Simulation summary

With r2SCAN+rVV10, we obtain for TaCl5 adsorbed on bare (111) face of copper (simulation cell cross-section 0.88 nm²) a d(Ta_ads–Cu_surf), shortest of 2.52 Å, a d(Cl_ads–Cu_surf), shortest of 2.42 Å, a maximum relative elongation of the molecule's Ta–Cl bonds on adsorption of 10 % and a Q_Bader(adsorbate) of -0.60 e.